## gas-phase reaction Sb(OiPr)3 → Sb(OiPr)2 + OiPr
PBE0-D3(BJ) results
initial-state Sb-O bond length for the ligand that is lost: 1.959 Å
total Wiberg-Mayer bond order to the dissociating ligand: 0.72
relaxed bond stiffness (inverse compliance) of the bond being cleaved: 301 N/m
atoms-in-molecules (AIM) charge on the leaving ligand in the reactant: -0.64 e
unrelaxed electronic dissociation energy: 333 kJ/mol